{"formula": "NbZr2TiN2", "sg": "Amm2", "xc": "r2SCAN", "density of states within about 0.2 eV of the Fermi energy [states/eV per atom]": 0.436, "direction-averaged ωp [eV]": 3.619, "orientation-averaged ρλ product [10⁻¹⁶ Ω m²]": 16.06}
{"formula": "Mg2IrSi2", "sg": "P4/mbm", "xc": "r²SCAN+SOC", "density of states within about 0.2 eV of the Fermi energy [states/eV per atom]": 0.139}
{"formula": "Sc2AuIn", "sg": "P4/mmm", "case": "at 1 GPa", "xc": "BLYP", "density of states within about 0.2 eV of the Fermi energy [states/eV per atom]": 0.838}
{"formula": "HfMo3Ga2C2", "sg": "P3m1", "xc": "LDA", "density of states within about 0.2 eV of the Fermi energy [states/eV per atom]": 0.442}
{"formula": "Au4Al3", "sg": "I4/mmm", "case": "+5.4% shear strain between [110] and [001]", "xc": "HISS", "density of states within about 0.2 eV of the Fermi energy [states/eV per atom]": 0.095, "ΔE vs. the undeformed cell [meV atom⁻¹]": 9.314, "τ [GPa]": 3.531}
{"formula": "Ta5Mo2", "sg": "R-3m", "xc": "HSE06", "density of states within about 0.2 eV of the Fermi energy [states/eV per atom]": 0.711}
{"formula": "HfCu2Al", "sg": "P6_3/mmc", "xc": "LDA", "density of states within about 0.2 eV of the Fermi energy [states/eV per atom]": 0.339}
{"formula": "BaIrSiO6", "sg": "P312", "xc": "r²SCAN+rVV10", "density of states within about 0.2 eV of the Fermi energy [states/eV per atom]": 0.203, "spin polarisation in the vicinity of the Fermi level [%]": 63.38, "maximum local spin moment [Bohr magnetons]": 1.256}
{"formula": "HfAlS", "sg": "P4/nmm", "case": "on the lattice of HfGaS", "xc": "r2SCAN", "density of states within about 0.2 eV of the Fermi energy [states/eV per atom]": 0.304, "direction-averaged ωp [eV]": 4.565, "Drude ħω_p (ab-plane component) [eV]": 5.498, "ħω_p,c [eV]": 1.429, "orientation-averaged ρλ product [10⁻¹⁶ Ω m²]": 18.42, "(ρλ)_ab [10⁻¹⁶ Ω m²]": 13.24}
{"formula": "TiVGe", "sg": "P4/nmm", "xc": "TPSS", "density of states within about 0.2 eV of the Fermi energy [states/eV per atom]": 0.552}
{"formula": "Sr2Zn", "sg": "I4/mcm", "xc": "LDA", "density of states within about 0.2 eV of the Fermi energy [states/eV per atom]": 1.045}
{"formula": "W2CuPd3", "sg": "Pmm2", "xc": "WC", "density of states within about 0.2 eV of the Fermi energy [states/eV per atom]": 0.563}
{"formula": "ZrHfNbN3", "sg": "P3m1", "case": "-0.75% biaxial strain in the (0001) plane", "xc": "PBEsol", "density of states within about 0.2 eV of the Fermi energy [states/eV per atom]": 0.342, "ΔE vs. the undeformed cell [meV atom⁻¹]": 1.910, "mean in-plane stress σ∥ (positive = tensile) [GPa]": -3.602}
{"formula": "Mo2RuAl", "sg": "P4mm", "xc": "r²SCAN+D3(BJ)-ATM", "density of states within about 0.2 eV of the Fermi energy [states/eV per atom]": 0.765, "average Fermi velocity [10⁵ m/s]": 3.083}
{"formula": "La2IrGaSb", "sg": "P4/mmm", "xc": "HSE06", "density of states within about 0.2 eV of the Fermi energy [states/eV per atom]": 0.456}
{"formula": "HfRu2In", "sg": "Fm-3m", "xc": "TM", "density of states within about 0.2 eV of the Fermi energy [states/eV per atom]": 1.049, "average Fermi velocity [10⁵ m/s]": 2.835}